Simulation summary

## GeS2 with an amorphous structure, one CH4 molecule
PBE0-D3(BJ) on r²SCAN+rVV10 geometries results
remark: not checked against measurements; a learned potential made the glass; in some cells the top is approximate, as no saddle converged, or what the saddle joins is unconfirmed, or the barrier is only a lower bound for its path, or one of the path's saddles is unconfirmed, so the barrier may be too low
barrier to permeation (highest point of the easiest path through the glass, relative to the free gas, median over 5 cells): 0.38 eV
barrier to diffusion (highest point of the easiest path through the glass, relative to the lowest site, median over 5 cells): 0.71 eV